DFT results

Task: estimate the GGA-PBE result for orthorhombic Cd₂ZnS₂Se (space group Imm2) (-2.4% isotropic strain within the (010) plane).
Answer: elastic strain energy 8.893 meV per atom and mean biaxial stress (tension positive) -2.208 GPa

Task: estimate the GGA-PBEsol result for orthorhombic InGaAsSb (space group Pmm2) (+0.75% isotropic strain within the (001) plane).
Answer: softest optical mode frequency at q = 0 (negative if unstable) 48.21 cm⁻¹

Q: What does AM05 give for tetragonal FeCoPt₂ (space group I4̄m2)?
A: The density of electronic states g(E) within roughly 0.2 eV on either side of the Fermi level is 0.943 states/eV per atom, the average Fermi velocity is 2.779 10⁵ m/s, the spin polarization P close to the Fermi level is -56.65 % and the maximum site-projected spin moment is 2.932 Bohr magnetons.

Task: estimate the revTPSS result for monoclinic PtNi₃ (space group P2/m) (at p = 12 GPa).
Answer: net magnetization 0.51 μB/atom
Measurements on Ni0.75Pt0.25 (alloy) at ambient pressure find a saturation moment per atom of 0.44 μB.

Task: estimate the PET-OMAD-S (machine-learned potential) result for orthorhombic GeSi₇ (space group Amm2) (at p = 3 GPa).
Answer: volume per atom 19.7 Å³/atom

Task: estimate the r²SCAN result for MoN (space group P63/mmc) (+1.6% biaxial strain in the (10-10) plane, other dimensions held).
Answer: density of electronic states g(E) within roughly 0.2 eV on either side of the Fermi level 0.387 states/eV per atom

Task: estimate the optB88-vdW result for 1T-MoTe2 (space group P-3m1) (at 1 GPa) (remark: doubtful: it includes the strain energy of another functional's geometry).
Answer: H − H(2H, trigonal prismatic) 170.4 meV per atom

Q: What does GGA-PBEsol give for cubic Mg₄TiSnO₈ (space group F4̄3m) (+3% [110]/[001] shear strain)?
A: The elastic strain energy is 2.864 meV per atom and the shear stress is 2.811 GPa.

Q: What does GGA-PBE give for NiRu (space group R-3m)?
A: The density of electronic states g(E) within roughly 0.2 eV on either side of the Fermi level is 1.400 states/eV per atom and the average Fermi velocity is 3.528 10⁵ m/s.

Task: estimate the MACE-MPA-0 (machine-learned potential) result for Cd3In2SiO8 (space group Cm) (-2% biaxial strain in the (100) plane).
Answer: elastic strain energy 8.003 meV per atom and mean biaxial stress (tension positive) -3.574 GPa

Task: estimate the GFN1-xTB (tight binding) result for orthorhombic CoNi₃Si₈ (space group Cmmm) (+3% strain applied along the [001] axis).
Answer: elastic strain energy 3.369 meV per atom and uniaxial stress (tension positive) 1.978 GPa

Task: estimate the GGA-PBEsol result for Mg2Ge2N3Cl3 (space group R3) (+2.4% biaxial strain in the (10-10) plane).
Answer: length of lattice vector c 17.68 Å, mass per unit volume 3.623 g cm⁻³, ⟨dNN⟩ 2.112 Å, distance from magnesium to the closest atom in its first coordination shell 2.124 Å, longest Mg bond length in the first coordination shell 2.631 Å and strain along the (101̄0) plane normal -1.131 %

Q: What does HSE03 give for tetragonal SrAl₂TiO₆ (space group P4/mmm)?
A: The calculated bandgap is 1.03 eV.

Task: estimate the GGA-PBE result for tetragonal Ba₂RuNbO₆ (space group P4/mmm) ((110) biaxial strain, ε∥ = +2.4%, ε⊥ = 0).
Answer: net magnetization 0.14 μB/atom

Task: estimate the GGA-PBEsol result for rhombohedral Ga₃Pb₂S₂ (space group R3̄m).
Answer: mass per unit volume 7.472 g cm⁻³, ⟨dNN⟩ 2.802 Å, lattice constant a 5.906 Å, length of lattice vector c 15.18 Å and mean distance between the gallium site and the 2 closest atoms 2.727 Å

Task: estimate the PBE+D3(BJ) result for hexagonal tungsten disulfide (space group P6₃/mmc) (-2% isotropic strain within the (0001) plane).
Answer: lattice constant a 3.091 Å, length of lattice vector c 12.21 Å, mass per unit volume 8.152 g cm⁻³, ⟨dNN⟩ 2.395 Å, distance from sulfur to the closest atom in its first coordination shell 2.395 Å and longest S bond length in the first coordination shell 2.395 Å
When unstrained WS2 (hexagonal, P63/mmc) is measured, the density is 7.5 g/cm³ (298 K). When unstrained WS2 (tungstenite, P63/mmc) is measured, a = 3.154, c = 12.362 Å.

Task: estimate the GGA-PBE result for orthorhombic Pb₂SnSe₄ (space group Ama2).
Answer: mass per unit volume 6.498 g cm⁻³, ⟨dNN⟩ 2.709 Å, lattice constant a 10.47 Å, unit-cell edge length b 10.77 Å, length of lattice vector c 7.696 Å and mean first-shell distance at the Se site 2.575 Å

Q: What does rev-vdW-DF2 give for tetragonal CdTeMoO₆ (space group P4̄2₁m) (+2.4% isotropic strain within the (001) plane)?
A: The electron effective mass is 1.86 m_e.

Task: estimate the GGA-PBEsol result for tetragonal TiNiCu₂Al₈ (space group P422) (+2.4% isotropic strain within the (110) plane).
Answer: calculated bandgap 0.00 eV

Q: What does PET-OMAD-S (machine-learned potential) give for ZrNb2TaSi8 (space group C222) (+1.2% biaxial strain in the (001) plane)?
A: The volume per atom is 15.1 Å³/atom.

Task: estimate the PET-MAD-S 1.6 (machine-learned potential) result for trigonal Mg₃SSe₂ (space group P3̄m1) (remark: without LO-TO splitting).
Answer: ω_max(Γ) 349 cm⁻¹

Task: estimate the r²SCAN result for tetragonal GeSi₅N₈ (space group I4̄).
Answer: calculated bandgap 4.09 eV

Q: What does WC give for cubic Mo₂Co (space group Fm3̄m) (remark: not the ground state; doubtful)?
A: The maximum site-projected spin moment is 0.000 Bohr magnetons.

Q: What does PBE+D3(BJ) give for orthorhombic ZrMoPBr (space group Pmm2)?
A: The density of electronic states g(E) within roughly 0.2 eV on either side of the Fermi level is 0.492 states/eV per atom and the average Fermi velocity is 2.292 10⁵ m/s.